First-principles data

Task: estimate the optB86b-vdW result for ZrAu$_{4}$ intermetallic (space group I4/m, no. 87) (-1% biaxial strain parallel to (001)).
Answer: D(E) averaged from about 0.2 eV below to about 0.2 eV above E$_{F}$ 0.391 states/eV per atom

Q: What does LDA give for Ca3Ag2Ga (space group P4/mmm)?
A: The D(E) averaged from about 0.2 eV below to about 0.2 eV above E$_{F}$ is 0.590 states/eV per atom.

Q: What does r2SCAN give for Ge3C2 (space group I-4m2) (at 4 GPa)?
A: The D(E) averaged from about 0.2 eV below to about 0.2 eV above E$_{F}$ is 0.293 states/eV per atom.

Task: estimate the PBEsol result for PdAg intermetallic (space group P2$_{1}$/m, no. 11) (cell parameters taken from AuAg).
Answer: D(E) averaged from about 0.2 eV below to about 0.2 eV above E$_{F}$ 0.508 states/eV per atom, Fermi velocity averaged over the Fermi surface 5.384 10⁵ m/s, shear modulus (VRH average) 33.41 GPa, E$_{Hill}$ 90.00 GPa, Poisson's ratio (Hill) 0.347 and polycrystalline P-wave velocity 3.670 km s⁻¹